wurtzite-phase Al0.67Sc0.33N(0001) layer between two platinum (111) contacts held at the same potential, 8 cation planes thick, ordered alloy with zigzag chains of the rarer cation, fcc Pt strained to fit the film, abrupt single-domain model, with 1 N removed and 1 O added for each outermost cation at its top interface, polarized away from the top interface by HSE06 band edges on the r²SCAN+rVV10 line-up (remark: this method missed its lab check) => Φ_n (P pointing away from the interface) 2.14 eV, E_C − E_F at the interface that the polarisation points towards 2.54 eV, E_F − E_V at the interface that the polarisation points away from 2.16 eV, hole injection barrier at the electrode to which the polarization points 1.76 eV
N replacing O, plus added H, near the interface of an amorphous Al2O3 layer on amorphous In3GaZn2O8, 2.4 Å deep in a-In3GaZn2O8, measured from interface 1 by TASK (remark: one site in one model; a metastable level in HSE06; the glass itself may hold the carrier; includes a wider rearrangement of the stack; the same calculation in HSE06 missed its lab check) => (+3/+2) charge transition level above the a-In3GaZn2O8 VBM 1.25 eV
Bi on Mo's site in amorphous MoN, mean over sites by DFT-r2SCAN (remark: not checked against measurements; a learned potential made the glass; only 1 site gave a value; sites were chosen for an easy hop of the host's atom) => E_a(vacancy hop) − E_a(Mo self-hop), from barrier difference minus vacancy binding -3.16 eV
Ta4N5 [No. 87], Zr on the Ta site by DFT-r2SCAN (remark: not checked against measurements) => defect formation energy of dissolved Zr, chemical potentials fixed by bulk Zr and bulk Ta -1.33 eV
Bi_2 cluster on the clean InP(110) surface, best structure from the search, no reaction with the substrate by HSE06+D3(BJ)//r²SCAN+rVV10 (remark: the same calculation in r2SCAN+rVV10 missed its lab check) => average adatom–adatom binding energy per atom of the cluster, isolated-adatom reference (positive = attractive) 0.31 eV, adatom detachment energy (one atom, final state an isolated adatom) 0.62 eV, E_bind per atom, free-atom reference (positive = stable) 2.38 eV
hexagonal MoTe2, Br on the Te site by DD-RSH-CAM (remark: this method missed its lab check on levels) => emission FWHM at 300 K for hole capture in charge state 0 0.23 eV
zinc substituting for hafnium near the interface of amorphous HfO2 on amorphous InGaZn4O7, 8-coordinated site (all O) in amorphous HfO2, 1.9 Å away from interface 2 by DFT-r2SCAN (remark: one site in one model; includes a wider rearrangement of the stack; involves a charge at which the stack's own anions bond to each other; not converged with the cell's size; the same calculation in HSE06 missed its lab check) => (0/-2) charge transition level above the a-InGaZn4O7 VBM 0.94 eV
non-crystalline In-Ga oxide of metal composition In:Ga = 1:2, Ga atom (bonded to 5 O; 2.64 Å from the defect) at interstitial H (charge +1; as a hydroxyl; nearest metals Ga at 2.6 Å, Ga at 2.6 Å, Ga at 2.7 Å, Ga at 3.1 Å and In at 3.3 Å) by DFT-r2SCAN (remark: not checked against measurements; a learned potential made the glass; includes a lasting rearrangement of the glass; without the cell's charged background, about 0.2 eV higher per unit of positive charge; with the core hole its sign may differ) => initial-state Ga 1s core-level binding energy shift relative to the Ga average in the defect-free film 0.17 eV, Ga 1s binding energy shift without final-state effects, relative to the same atom in the absence of the defect 0.07 eV
slab model of the cubic HfO2 (100) surface (Fm-3m, free-standing, 6 cation layers), surface loading of 1 H2O for every 25 Å² of each face by r²SCAN+rVV10 (remark: not checked against measurements; the film left that phase as it relaxed, and what it became depends on the search) => surface excess energy per unit area relative to the parent crystal and gaseous H2O at 0 K, averaged over both sides 0.039 J/m², E_form from bulk monoclinic P21/c and free molecular H2O at 0 K 213.5 meV per cation
OH-terminated amorphous SiO2 (4.1 OH/nm²), reaction O-H* + O-Co(iPr-amd)* → (O)2Co* + HiPr-amd (later ligand exchange; following O-H* + Co(iPr-amd)2 → O-Co(iPr-amd)* + HiPr-amd; the grafted Co is bonded to one O of the surface; iPr-amd = N,N'-diisopropylacetamidinato), cell cross-section 1.45 nm² parallel to the surface by rev-vdW-DF2//r²SCAN+rVV10 (remark: not checked against measurements; may be largely strain; one patch of a glass that a learned potential made; the reference surface isn't in its lowest form) => energy of desorption of the gaseous product 2.07 eV
molybdenite (MoS2) [No. 194], W–C defect pair (W(Mo)–C(S)), 2H polytype, at the measured lattice, charge -1, Cs symmetry, local vibrational mode: the 2nd highest of 3 by DFT-r2SCAN => harmonic vibrational wavenumber 589 1/cm, harmonic wavenumber ν̃ with the defect's carbon-12 atom replaced by carbon-13 569 1/cm
Ir(111) (clean surface), ordered monolayer of the alkyne C10H18 (R-C≡CH → RCC* + ½ H2, R = octyl), coverage 3.93 molecules nm⁻², 1 per surface cell by r²SCAN+rVV10 on rev-vdW-DF2 geometries (remark: not checked against measurements; a thicker slab probably binds a little more strongly) => reaction energy per molecule relative to the uncoated surface and gas-phase molecules (negative = favorable) -2.59 eV
a-ZrO2 on a-Al2O3, O atom (bonded to 3 Al at 1.72 to 1.88 Å; 1.8 Å from the defect's centre; 3.2 Å into the amorphous Al2O3 from the interface) at an O vacancy (charge +2; 2.0 Å into the amorphous Al2O3 from the interface) in a stack by r²SCAN ΔSCF on HSE06 geometries (remark: atoms' shifts narrowly missed their lab check; one small model of the interface; includes a wider rearrangement of the stack) => O 1s CLS vs. the same atom with the defect absent 0.96 eV
the (21-34) twin boundary in WC-type TaN by LDA + Landauer transport (remark: the same calculation in r2SCAN missed its lab check on pure metals' clean boundaries; a lower structure may exist; sensitive to the cell, as the crystal has few channels; its magnetic state is unsure) => area-specific resistance 91.0 fΩ m², mean electron reflectivity 78.0 %, G/A (Landauer) 0.008571 ×10¹⁵ S/m²
BN [No. 216], H–Si defect pair (H(i)–Si(B)), charge +1, spin 1/2, about C3v symmetry, nucleus: N with 4 B at 1.56 to 1.60 Å and 1 H at 1.79 Å, 1.79 Å from the atom with the most spin, mean of 3 alike by DFT-HSE06 (remark: this charge is never the stable one) => spin-up minus spin-down p occupation in the atom's PAW sphere 0.037 electrons
polar orthorhombic (Pca21) HfO2 with Al on 12.5% of the cation sites and compensating vacancies on 3.12% of the O sites, (001) film at -2% biaxial strain, one quasi-random Hf28Al4O62 cell, uniform polarization reversal with oxygen crossing the cation planes, through Pbcm by DFT (LDA) (remark: the same calculation in r2SCAN+rVV10 missed its lab check; a more distorted form of the stress-free polar phase is lower; real films switch at far lower fields) => E_c,int from the path's maximum slope, forward direction 17.2 MV/cm, backward-switching intrinsic E_c, from the steepest gradient of the energy–polarization path 18.5 MV/cm